Computed values

| Formula | Symmetry | System | Functional | Result |
|---|---|---|---|---|
| HfZr2TiSi4 | Pm | Ta on the Zr site (site 1 of 2), 25% Ta substitution | DFT-PBEsol | DOS within ~0.4 eV of EF 0.349 states/eV per atom |
| Sn2Si4C5Ge | Pm | neutral C-on-Sn antisite (4-fold site), 24-atom supercell, elemental reference states | PET-OMat-S (machine-learned potential) | ΔEf 1.6 eV |